Relaxed structures from a DFT study of atomic F adsorbed on Ru(0001) precovered with 11.8 F per nm²

They can include metastable forms and reference structures, such as a clean host or a free molecule. Learned potentials proposed many of the starting structures, and made any amorphous part.

A slab (F13Ru64), relaxed in rev-vdW-DF2 with the first 32 atoms held:
77
Lattice="10.8425 0 0 -5.4212 9.3898 0 0 0 22.5" pbc="T T F"
Ru 0 1.565 6
Ru 2.711 1.565 6
Ru 5.421 1.565 6
Ru 8.132 1.565 6
Ru -1.355 3.912 6
Ru 1.355 3.912 6
Ru 4.066 3.912 6
Ru 6.777 3.912 6
Ru -2.711 6.26 6
Ru 0 6.26 6
Ru 2.711 6.26 6
Ru 5.421 6.26 6
Ru -4.066 8.607 6
Ru -1.355 8.607 6
Ru 1.355 8.607 6
Ru 4.066 8.607 6
Ru 1.355 0.783 8.138
Ru 4.066 0.783 8.138
Ru 6.777 0.783 8.138
Ru 9.487 0.783 8.138
Ru 0 3.13 8.138
Ru 2.711 3.13 8.138
Ru 5.421 3.13 8.138
Ru 8.132 3.13 8.138
Ru -1.355 5.477 8.138
Ru 1.355 5.477 8.138
Ru 4.066 5.477 8.138
Ru 6.777 5.477 8.138
Ru -2.711 7.825 8.138
Ru 0 7.825 8.138
Ru 2.711 7.825 8.138
Ru 5.421 7.825 8.138
Ru 0.004 1.565 10.274
Ru 2.709 1.565 10.271
Ru 5.42 1.565 10.279
Ru 8.135 1.566 10.284
Ru -1.353 3.912 10.269
Ru 1.357 3.912 10.283
Ru 4.065 3.914 10.272
Ru 6.779 3.919 10.296
Ru -2.714 6.262 10.268
Ru 0.002 6.258 10.269
Ru 2.713 6.257 10.274
Ru 5.429 6.261 10.271
Ru -4.063 8.6 10.271
Ru -1.36 8.601 10.297
Ru 1.356 8.604 10.284
Ru 4.074 8.603 10.297
Ru 1.356 0.777 12.328
Ru 4.059 0.794 12.329
Ru 6.774 0.784 12.33
Ru 9.492 0.786 12.327
Ru -0.063 3.098 12.325
Ru 2.783 3.088 12.334
Ru 5.408 3.131 12.328
Ru 8.152 3.128 12.338
Ru -1.358 5.479 12.322
Ru 1.351 5.549 12.324
Ru 4.071 5.48 12.328
Ru 6.778 5.481 12.347
Ru -2.713 7.822 12.348
Ru 0.012 7.808 12.338
Ru 2.71 7.819 12.327
Ru 5.427 7.822 12.347
F 1.374 3.903 13.774
F -1.255 2.439 13.945
F 6.773 2.511 13.909
F 1.327 6.909 13.945
F -0.145 9.31 13.908
F 2.841 9.315 13.912
F 3.946 2.415 13.955
F 1.35 0.937 14.211
F -1.221 5.401 14.207
F 3.931 5.405 14.211
F 6.774 5.352 14.223
F -2.602 7.89 14.223
F 5.311 7.89 14.223

A slab (F13Ru64), relaxed in rev-vdW-DF2 with the first 32 atoms held:
77
Lattice="10.8425 0 0 -5.4212 9.3898 0 0 0 22.5" pbc="T T F"
Ru 0 1.565 6
Ru 2.711 1.565 6
Ru 5.421 1.565 6
Ru 8.132 1.565 6
Ru -1.355 3.912 6
Ru 1.355 3.912 6
Ru 4.066 3.912 6
Ru 6.777 3.912 6
Ru -2.711 6.26 6
Ru 0 6.26 6
Ru 2.711 6.26 6
Ru 5.421 6.26 6
Ru -4.066 8.607 6
Ru -1.355 8.607 6
Ru 1.355 8.607 6
Ru 4.066 8.607 6
Ru 1.355 0.783 8.138
Ru 4.066 0.783 8.138
Ru 6.777 0.783 8.138
Ru 9.487 0.783 8.138
Ru 0 3.13 8.138
Ru 2.711 3.13 8.138
Ru 5.421 3.13 8.138
Ru 8.132 3.13 8.138
Ru -1.355 5.477 8.138
Ru 1.355 5.477 8.138
Ru 4.066 5.477 8.138
Ru 6.777 5.477 8.138
Ru -2.711 7.825 8.138
Ru 0 7.825 8.138
Ru 2.711 7.825 8.138
Ru 5.421 7.825 8.138
Ru 0.002 1.571 10.295
Ru 2.712 1.563 10.292
Ru 5.422 1.566 10.262
Ru 8.132 1.565 10.289
Ru -1.356 3.913 10.283
Ru 1.36 3.912 10.284
Ru 4.07 3.91 10.261
Ru 6.776 3.911 10.262
Ru -2.711 6.258 10.285
Ru 0.002 6.259 10.265
Ru 2.713 6.256 10.283
Ru 5.423 6.259 10.292
Ru -4.062 8.605 10.295
Ru -1.354 8.608 10.285
Ru 1.354 8.608 10.282
Ru 4.062 8.603 10.294
Ru 1.363 0.789 12.324
Ru 9.473 0.79 12.318
Ru -0.004 3.14 12.342
Ru 5.424 3.129 12.264
Ru -1.342 5.485 12.331
Ru 1.342 5.485 12.328
Ru -2.707 7.823 12.338
Ru 0 7.809 12.33
Ru 2.7 7.822 12.341
Ru 5.419 7.814 12.324
Ru 4.066 0.761 12.354
Ru 6.784 0.761 12.36
Ru 2.704 3.141 12.355
Ru 8.153 3.135 12.359
Ru 4.053 5.478 12.354
Ru 6.794 5.487 12.354
F 0.002 0 13.905
F 5.422 1.384 13.914
F -1.422 2.53 13.946
F 1.419 2.524 13.934
F 3.889 4.014 13.925
F 6.935 4.004 13.915
F -3.946 6.899 13.94
F 3.945 6.898 13.934
F -2.523 9.357 13.942
F 2.521 9.357 13.946
F -1.422 5.437 14.216
F 1.418 5.442 14.214
F 0.002 7.904 14.216

A slab (F13Ru64), relaxed in rev-vdW-DF2 with the first 32 atoms held:
77
Lattice="10.8425 0 0 -5.4212 9.3898 0 0 0 22.5" pbc="T T F"
Ru 0 1.565 6
Ru 2.711 1.565 6
Ru 5.421 1.565 6
Ru 8.132 1.565 6
Ru -1.355 3.912 6
Ru 1.355 3.912 6
Ru 4.066 3.912 6
Ru 6.777 3.912 6
Ru -2.711 6.26 6
Ru 0 6.26 6
Ru 2.711 6.26 6
Ru 5.421 6.26 6
Ru -4.066 8.607 6
Ru -1.355 8.607 6
Ru 1.355 8.607 6
Ru 4.066 8.607 6
Ru 1.355 0.783 8.138
Ru 4.066 0.783 8.138
Ru 6.777 0.783 8.138
Ru 9.487 0.783 8.138
Ru 0 3.13 8.138
Ru 2.711 3.13 8.138
Ru 5.421 3.13 8.138
Ru 8.132 3.13 8.138
Ru -1.355 5.477 8.138
Ru 1.355 5.477 8.138
Ru 4.066 5.477 8.138
Ru 6.777 5.477 8.138
Ru -2.711 7.825 8.138
Ru 0 7.825 8.138
Ru 2.711 7.825 8.138
Ru 5.421 7.825 8.138
Ru -0.004 1.566 10.261
Ru 2.703 1.569 10.259
Ru 5.431 1.568 10.263
Ru 8.127 1.565 10.267
Ru -1.357 3.913 10.313
Ru 1.352 3.916 10.261
Ru 4.059 3.911 10.32
Ru 6.773 3.905 10.261
Ru -2.706 6.266 10.261
Ru -0.003 6.264 10.267
Ru 2.719 6.254 10.266
Ru 5.411 6.266 10.264
Ru -4.069 8.614 10.32
Ru -1.353 8.597 10.263
Ru 1.359 8.605 10.271
Ru 4.075 8.603 10.266
Ru 6.744 0.737 12.316
Ru 4.032 0.802 12.298
Ru 9.469 0.778 12.321
Ru 1.334 0.878 12.328
Ru 0.081 3.083 12.336
Ru 2.617 3.101 12.327
Ru 8.033 3.082 12.335
Ru 1.35 5.495 12.321
Ru 6.805 5.461 12.298
Ru -1.363 5.587 12.334
Ru 2.713 7.824 12.308
Ru 0.023 7.875 12.316
Ru 5.517 3.085 12.354
Ru 4.101 5.573 12.374
Ru 5.356 7.747 12.374
Ru -2.624 7.764 12.353
F -1.304 3.883 13.722
F 4.035 3.867 13.738
F -4.043 8.657 13.738
F 1.289 2.386 13.968
F 6.773 2.569 13.992
F 4.745 6.651 14.037
F -1.542 6.938 13.991
F 0.5 9.104 13.973
F 9.539 0.876 14.216
F 3.691 0.999 14.17
F 1.299 5.384 14.216
F 6.997 5.353 14.185
F 2.623 7.875 14.187

A slab (F13Ru64), relaxed in rev-vdW-DF2 with the first 32 atoms held:
77
Lattice="10.8425 0 0 -5.4212 9.3898 0 0 0 22.5" pbc="T T F"
Ru 0 1.565 6
Ru 2.711 1.565 6
Ru 5.421 1.565 6
Ru 8.132 1.565 6
Ru -1.355 3.912 6
Ru 1.355 3.912 6
Ru 4.066 3.912 6
Ru 6.777 3.912 6
Ru -2.711 6.26 6
Ru 0 6.26 6
Ru 2.711 6.26 6
Ru 5.421 6.26 6
Ru -4.066 8.607 6
Ru -1.355 8.607 6
Ru 1.355 8.607 6
Ru 4.066 8.607 6
Ru 1.355 0.783 8.138
Ru 4.066 0.783 8.138
Ru 6.777 0.783 8.138
Ru 9.487 0.783 8.138
Ru 0 3.13 8.138
Ru 2.711 3.13 8.138
Ru 5.421 3.13 8.138
Ru 8.132 3.13 8.138
Ru -1.355 5.477 8.138
Ru 1.355 5.477 8.138
Ru 4.066 5.477 8.138
Ru 6.777 5.477 8.138
Ru -2.711 7.825 8.138
Ru 0 7.825 8.138
Ru 2.711 7.825 8.138
Ru 5.421 7.825 8.138
Ru 0.01 1.568 10.263
Ru 2.706 1.566 10.266
Ru 5.417 1.566 10.262
Ru 8.124 1.569 10.259
Ru -1.362 3.911 10.32
Ru 1.352 3.906 10.262
Ru 4.064 3.913 10.312
Ru 6.774 3.916 10.261
Ru -2.703 6.254 10.266
Ru -0.01 6.266 10.264
Ru 2.715 6.266 10.261
Ru 5.419 6.264 10.267
Ru -4.062 8.604 10.271
Ru -1.346 8.603 10.266
Ru 1.352 8.614 10.32
Ru 4.069 8.597 10.263
Ru 1.322 0.735 12.315
Ru 4.048 0.778 12.32
Ru 9.453 0.802 12.298
Ru 6.755 0.878 12.328
Ru 2.612 3.082 12.336
Ru 5.502 3.083 12.336
Ru 8.037 3.1 12.327
Ru 1.383 5.462 12.298
Ru 6.771 5.494 12.32
Ru 4.058 5.586 12.333
Ru -2.709 7.824 12.308
Ru 5.444 7.875 12.318
Ru 0.096 3.085 12.354
Ru -1.32 5.573 12.373
Ru -0.066 7.747 12.374
Ru 2.797 7.765 12.352
F -1.388 3.865 13.737
F 4.115 3.884 13.721
F 1.379 8.655 13.738
F 6.708 2.387 13.968
F 1.353 2.582 13.994
F -0.678 6.651 14.038
F 3.891 6.943 13.987
F -4.919 9.113 13.974
F 4.116 0.875 14.216
F 9.109 0.997 14.17
F 1.579 5.361 14.185
F 6.72 5.382 14.215
F -2.801 7.875 14.187

A slab (F13Ru64), relaxed in rev-vdW-DF2 with the first 32 atoms held:
77
Lattice="10.8425 0 0 -5.4212 9.3898 0 0 0 22.5" pbc="T T F"
Ru 0 1.565 6
Ru 2.711 1.565 6
Ru 5.421 1.565 6
Ru 8.132 1.565 6
Ru -1.355 3.912 6
Ru 1.355 3.912 6
Ru 4.066 3.912 6
Ru 6.777 3.912 6
Ru -2.711 6.26 6
Ru 0 6.26 6
Ru 2.711 6.26 6
Ru 5.421 6.26 6
Ru -4.066 8.607 6
Ru -1.355 8.607 6
Ru 1.355 8.607 6
Ru 4.066 8.607 6
Ru 1.355 0.783 8.138
Ru 4.066 0.783 8.138
Ru 6.777 0.783 8.138
Ru 9.487 0.783 8.138
Ru 0 3.13 8.138
Ru 2.711 3.13 8.138
Ru 5.421 3.13 8.138
Ru 8.132 3.13 8.138
Ru -1.355 5.477 8.138
Ru 1.355 5.477 8.138
Ru 4.066 5.477 8.138
Ru 6.777 5.477 8.138
Ru -2.711 7.825 8.138
Ru 0 7.825 8.138
Ru 2.711 7.825 8.138
Ru 5.421 7.825 8.138
Ru 0.002 1.554 10.263
Ru 2.714 1.562 10.271
Ru 5.43 1.561 10.266
Ru 8.129 1.572 10.32
Ru -1.364 3.917 10.259
Ru 1.365 3.915 10.263
Ru 4.061 3.913 10.267
Ru 6.772 3.913 10.262
Ru -2.714 6.263 10.261
Ru -0.007 6.259 10.32
Ru 2.707 6.253 10.261
Ru 5.42 6.261 10.312
Ru -4.069 8.611 10.267
Ru -1.347 8.601 10.266
Ru 1.345 8.614 10.264
Ru 4.07 8.614 10.261
Ru 1.379 0.833 12.316
Ru 4.068 0.781 12.308
Ru -0.035 3.149 12.298
Ru 2.678 3.084 12.317
Ru 5.403 3.125 12.321
Ru 8.11 3.226 12.328
Ru -1.45 5.448 12.327
Ru 3.967 5.43 12.335
Ru 6.857 5.431 12.336
Ru -2.716 7.842 12.321
Ru 2.738 7.808 12.298
Ru 5.412 7.934 12.335
Ru 6.711 0.704 12.374
Ru 9.573 0.722 12.354
Ru 1.45 5.432 12.353
Ru 0.035 7.92 12.374
F 8.155 1.615 13.738
F -0.032 6.213 13.738
F 5.471 6.231 13.722
F 1.854 2.059 13.974
F 8.064 4.734 13.968
F 2.708 4.91 13.99
F 0.678 8.998 14.038
F 5.23 9.283 13.991
F 3.978 0.833 14.187
F 5.472 3.225 14.216
F -0.375 3.344 14.17
F -2.769 7.733 14.216
F 2.927 7.696 14.185
